Calculated properties

C₁₂H₁₂DyNaO₁₂ (C222₁, orthorhombic)
functional: r2SCAN+rVV10 shifted to the HSE06 gap
refractive index at 589 nm (along a): 1.73
refractive index at 589 nm (along b): 1.82
refractive index at 589 nm (along c): 1.58

Cs3CeAc3S8 (R-3m)
functional: r2SCAN+rVV10 shifted to the HSE06 gap
refractive index at 589 nm (across c): 2.23
refractive index at 589 nm (along c): 2.05

C₁₂H₈F₃N₃O (P-1, triclinic)
functional: r2SCAN+rVV10 shifted to the HSE06 gap
refractive index at 589 nm (at 22° from b): 1.51
refractive index at 589 nm (at 17° from a): 1.91
refractive index at 589 nm (at 33° from c): 2.09

Lu₄MnS₇ (Cm, monoclinic)
functional: r2SCAN shifted to the HSE06 gap
refractive index at 589 nm (nearly perpendicular to the ab plane): 2.65
refractive index at 589 nm (at 6° from a): 2.72
refractive index at 589 nm (at 4° from b): 2.75

BaZr2F10 (C2/c)
functional: r2SCAN shifted to the HSE06 gap
refractive index at 589 nm (at 8° from a): 1.51
refractive index at 589 nm (along b): 1.53
refractive index at 589 nm (nearly perpendicular to the ab plane): 1.53

Ca₂Bi₂O₂Se₃ (C2/m, monoclinic)
functional: r2SCAN shifted to the HSE06 gap + spin-orbit coupling
refractive index at 589 nm (at 8° from c): 2.72
refractive index at 589 nm (along b): 4.83
refractive index at 589 nm (nearly perpendicular to the bc plane): 5.25

C₇H₆CuIN₄ (P-1, triclinic)
functional: r2SCAN+rVV10 shifted to the HSE06 gap
refractive index at 589 nm (at 34° from b): 1.83
refractive index at 589 nm (at 21° from a): 2.09
refractive index at 589 nm (at 49° from c): 2.28

Mn₂GeSe₄ (I-4, tetragonal)
functional: r2SCAN+rVV10 shifted to the HSE06 gap
refractive index at 589 nm (across c): 2.90
refractive index at 589 nm (along c): 2.93

C₁₀H₁₆MgO₁₄ (P2/m, monoclinic)
functional: r2SCAN+rVV10 shifted to the HSE06 gap
refractive index at 589 nm (at 4° from a): 1.45
refractive index at 589 nm (nearly perpendicular to the ab plane): 1.81
refractive index at 589 nm (along b): 1.82

Y₃GaS₆ (Cmc2₁, orthorhombic)
functional: r2SCAN shifted to the HSE06 gap
refractive index at 589 nm (along a): 2.54
refractive index at 589 nm (along b): 2.50
refractive index at 589 nm (along c): 2.56

KCdSbBr₆ (P312, trigonal)
functional: r2SCAN+rVV10 shifted to the HSE06 gap
refractive index at 589 nm (across c): 2.16
refractive index at 589 nm (along c): 2.12

defect chalcopyrite ZnGa2S4 (I-4)
functional: r2SCAN shifted to the HSE06 gap
refractive index at 589 nm (across c): 2.43
refractive index at 589 nm (along c): 2.44

Rb₃CeTb₂S₆ (C2/m, monoclinic)
functional: r2SCAN+rVV10 shifted to the HSE06 gap
refractive index at 589 nm (perpendicular to the ab plane): 1.99
refractive index at 589 nm (along a): 2.08
refractive index at 589 nm (along b): 2.08

C7H14ClNO2 (P21/m)
functional: r2SCAN+rVV10 shifted to the HSE06 gap
refractive index at 589 nm (along b): 1.60
refractive index at 589 nm (along c): 1.65
refractive index at 589 nm (perpendicular to the bc plane): 1.65

Lu2WO6 (C2/c)
functional: r2SCAN shifted to the HSE06 gap
refractive index at 589 nm (along b): 2.10
refractive index at 589 nm (along c): 2.15
refractive index at 589 nm (perpendicular to the bc plane): 2.19

CsTl₂ZnCl₅ (I4/mcm, tetragonal)
functional: r2SCAN+rVV10 shifted to the HSE06 gap
refractive index at 589 nm (across c): 1.98
refractive index at 589 nm (along c): 1.95

SrGa2S4 (Cccm)
functional: r2SCAN shifted to the HSE06 gap
refractive index at 589 nm (along a): 2.38
refractive index at 589 nm (along b): 2.21
refractive index at 589 nm (along c): 2.21

Ba₄Sb₂O₉ (P6₃/m, hexagonal)
functional: r2SCAN shifted to the HSE06 gap
refractive index at 589 nm (across c): 1.88
refractive index at 589 nm (along c): 1.86

AgCuAl₂Te₄ (I-4, tetragonal)
functional: r2SCAN+rVV10 shifted to the HSE06 gap
refractive index at 589 nm (across c): 3.14
refractive index at 589 nm (along c): 3.16

CaGeO₃ perovskite (Pnma, orthorhombic)
functional: r2SCAN shifted to the HSE06 gap
refractive index at 589 nm (along a): 1.98
refractive index at 589 nm (along b): 1.98
refractive index at 589 nm (along c): 1.99

La2AgAlTe5 (Cmc21)
functional: r2SCAN+rVV10 shifted to the HSE06 gap
refractive index at 589 nm (along a): 3.83
refractive index at 589 nm (along b): 3.66
refractive index at 589 nm (along c): 3.75

ZnMnSe2 (P3m1)
functional: r2SCAN shifted to the HSE06 gap
refractive index at 589 nm (across c): 2.60
refractive index at 589 nm (along c): 2.59

C₁₀H₇CuN₇O (P-1, triclinic)
functional: r2SCAN+rVV10 shifted to the HSE06 gap
refractive index at 589 nm (at 49° from b): 1.56
refractive index at 589 nm (at 39° from c): 1.84
refractive index at 589 nm (at 47° from b): 1.89

Ge₂ON₂ (Cmc2₁, orthorhombic)
functional: r2SCAN shifted to the HSE06 gap
refractive index at 589 nm (along a): 2.03
refractive index at 589 nm (along b): 1.97
refractive index at 589 nm (along c): 1.94
experimental value: Ge2ON2 (phase not stated): refractive index 1.8 (film, GeO2 layer nitrided by long ammonia anneal)

Li2H2Te (Immm)
functional: r2SCAN shifted to the HSE06 gap
refractive index at 589 nm (along a): 2.35
refractive index at 589 nm (along b): 2.34
refractive index at 589 nm (along c): 2.24

Sr₂BiAlTe₅ (Cmc2₁, orthorhombic)
functional: r2SCAN+rVV10 shifted to the HSE06 gap
refractive index at 589 nm (along a): 4.05
refractive index at 589 nm (along b): 3.75
refractive index at 589 nm (along c): 3.83

C6H18Cl4MnN2 (P21/c)
functional: r2SCAN+rVV10 shifted to the HSE06 gap
refractive index at 589 nm (at 19° from a): 1.58
refractive index at 589 nm (at 16° from c): 1.60
refractive index at 589 nm (along b): 1.61

KTl₂NdI₆ (R3, rhombohedral)
functional: r2SCAN+rVV10 shifted to the HSE06 gap
refractive index at 589 nm (across c): 2.16
refractive index at 589 nm (along c): 2.11

C₁₆H₁₅BrN₂O (P-1, triclinic)
functional: r2SCAN+rVV10 shifted to the HSE06 gap
refractive index at 589 nm (at 31° from b): 1.66
refractive index at 589 nm (at 35° from a): 1.82
refractive index at 589 nm (at 46° from c): 2.00

Np₂NCl₃ (C2/m, monoclinic)
functional: r2SCAN shifted to the HSE06 gap
refractive index at 589 nm (at 32° from b): 2.35
refractive index at 589 nm (at 21° from a): 2.61
refractive index at 589 nm (at 49° from c): 2.92

Fr3RbTe2 (P-4m2)
functional: r2SCAN+rVV10 shifted to the HSE06 gap
refractive index at 589 nm (across c): 2.10
refractive index at 589 nm (along c): 2.11

Pb2(Se2)(SeH)2 (P1)
functional: r2SCAN+rVV10 shifted to the HSE06 gap
refractive index at 589 nm (at 37° from a): 3.29
refractive index at 589 nm (at 14° from c): 3.50
refractive index at 589 nm (at 35° from b): 4.18